Computed values

Crystal, Space group, System, Functional, Remark, Result
BF3 adsorbed on the bare a-InGaZnO4 surface (a = amorphous), -, "coverage 0.86 per nm², intact", r2SCAN+rVV10, "one small patch, and a learned potential made the glass", deformation energy of the surface 0.51 eV; deformation energy of the adsorbate 2.16 eV; interaction energy of the deformed adsorbate and surface -4.57 eV; nonlocal dispersion term of the adsorption energy -0.17 eV; zero-point energy change on adsorption 0.02 eV; highest harmonic wavenumber of the adsorbate 1300 cm-1
"clean NiSi(010) (Pnma setting, b the shortest axis)", -, "O atom (in Cl3MoO; bonded to Mo, and to Si of the surface) of reacted MoOCl4 (split into Cl3MoO (on Ni and Si) and Cl (on Si)), coverage 0.89 per nm²", r2SCAN on r2SCAN+rVV10 geometries, "the thin slab distorts; the surface is metastable, as it has a lower form; other products may be lower", "Bader charge of O (ground state) -1.29 e; Bader charge of O (with the core hole, counting its charge) -0.85 e; adsorbate's gain of Bader electrons with the core hole (which overstates the charge transfer) 0.75"
an isolated pair of neutral Ni and Ge atoms, -, "lowest electronic state found, the interaction energy over the bare nuclei's repulsion", scalar-relativistic r2SCAN, not checked against measurements, screening function (0.6 Å apart) 0.0359; screening function (0.7 Å apart) 0.0245; screening function (0.8 Å apart) 0.0166; screening function (0.9 Å apart) 0.0112; screening function (1 Å apart) 0.00735; screening function (1.1 Å apart) 0.00480
initially bare (110)-oriented InP after a surface uptake of 4.1 × 10¹⁴ HCl/cm², -, "removal of one surface atom as PCl3(g), 1.47 nm² cell", HSE06//r2SCAN+rVV10, not checked against measurements; an upper bound, "removal energy (at the easiest site found, with any ligands taken from the surface) 5.35 eV"
an isolated pair of neutral Co and Re atoms, -, "lowest electronic state found, relative to the separate atoms", scalar-relativistic ωB97M-V, "not checked against measurements; lacks spin-orbit coupling, which matters here", interaction energy (1.6 Å apart) 5.778 eV; interaction energy (1.8 Å apart) 1.987 eV; interaction energy (2 Å apart) 0.206 eV
monoclinic HfO2, -, "substitutional B impurity at the Hf site (B_Hf), charge -1, B relaxed off the site, like an interstitial beside a vacancy, no free-carrier scattering, 1e20 defects/cm³, averaged over directions", r2SCAN + T-matrix and Boltzmann transport, this method missed its lab check on dopants that give free carriers; the defect's scattering is probably a little low; the host's anharmonic force constants fit less well than usual, reduction of the lattice thermal conductivity at 300 K 25 %; added thermal resistivity at 300 K 25 m K/kW
neutral loss of NiPr2 on electron ionization of gaseous SiCl2(NiPr2) (products: SiCl2⁺ + NiPr2 + 2 e⁻), -, -, r2SCAN-D4//ωB97X-D3(BJ), not checked against measurements, thermochemical threshold energy at 0 K 11.55 eV
ZrO2, No. 29, substitutional C impurity at the Zr site (C_Zr), r2SCAN with HSE06 band edges + a polaron self-interaction correction, such peaks were too low in GaN, emission peak if radiative (electron capture at charge +1) 3.42 eV
"slab model of the orthorhombic Pca21 Hf0.5Zr0.5O2 (110) surface (free-standing, 8 cation layers)", -, "polar axis c, Hf and Zr in alternate planes, with 1 NH3 taken up on each face per 37 Å² cell", r2SCAN+rVV10, not checked against measurements, mean bond length of NH2 bound to 2 cations (at the surface) 2.33 Å; mean Bader charge of NH2 bound to 2 cations (at the surface) -0.62 e; mean bond length of O bound to 3 cations (at the surface) 2.10 Å; mean Bader charge of O bound to 3 cations (at the surface) -1.31 e; mean bond length of OH bound to 1 cation (at the surface) 1.96 Å; mean Bader charge of OH bound to 1 cation (at the surface) -0.67 e
gaseous Cu(acac)(NH3), -, name: (acetylacetonato)(ammine)copper, PBE0-D3(BJ)//ωB97X-D3(BJ), not checked against measurements; the double hybrid and the other functionals disagree, vertical ionization energy 6.76 eV; adiabatic ionization energy 6.35 eV
glassy Ga2O3, -, "O atom (bonded to 3 Ga; 2.56 Å from the defect) at interstitial H (charge -1; as H on metal; nearest metals Ga at 1.5 Å, Ga at 2.3 Å, Ga at 3.0 Å, Ga at 3.4 Å and Ga at 3.5 Å)", r²SCAN, such values missed their lab check; a learned potential made the glass; usually not the lowest form at this charge; includes a lasting rearrangement of the glass, quadrupole coupling C_Q of ¹⁷O 6.77 MHz; field-gradient asymmetry η 0.43
gaseous In(CF3)Cl2, -, -, PBE0-D3(BJ), -, dipole moment 0.46 D; HOMO energy -9.02 eV; calculated HOMO-LUMO gap 6.50 eV; zero-point energy 40.6 kJ/mol; standard entropy at 298 K 420 J/(mol K); harmonic wavenumber of the strongest infrared band 1137 cm-1
3-atom Ni nanocluster on ML h-BN, -, "lowest form found, unreacted with the surface", r2SCAN+rVV10, this method missed its lab check, binding energy per atom against isolated adatoms (positive if bound) 1.48 eV; energy to detach one atom as an isolated adatom 2.41 eV; energy per atom relative to the bulk metal 2.71 eV; binding energy per atom against free atoms (positive if bound) 2.14 eV
"shorted BaTiO3-based FeCAP (P4mm phase, (001) orientation) with Pt(001) electrodes", -, "21 cation planes thick, ending in BaO, fcc Pt strained to fit the film, abrupt single-domain model", LDA on r2SCAN+rVV10 geometries, the same calculation in HSE06 missed its lab check, electron barrier (interface that the polarization points away from) 0.43 eV; electron barrier (interface that the polarization points toward) 0.79 eV; hole barrier (interface that the polarization points away from) 1.35 eV; hole barrier (interface that the polarization points toward) 0.99 eV
elementary step RuH2(PF3)2* + * → RuH2(PF3)* + PF3* on Ru(0001), -, -, RPBE//rev-vdW-DF2, this method puts whole depositions too far uphill; a ligand is bound by another atom than usual, reaction energy (each species adsorbed separately) -0.19 eV
H interstitial in amorphous In-Ga-Zn-O (In:Ga:Zn = 1:3:2), -, 168-atom sample no. 7, HSE06 + transition-state theory with r2SCAN prefactors, "a learned potential made the glass; the activation energy is too high, to judge by measurements", "activation energy of the defect's diffusivity (charge +1, 100 to 400 °C) 1.07 eV; log10 of the diffusivity's Arrhenius prefactor in cm²/s (charge +1, 100 to 400 °C) -1.8"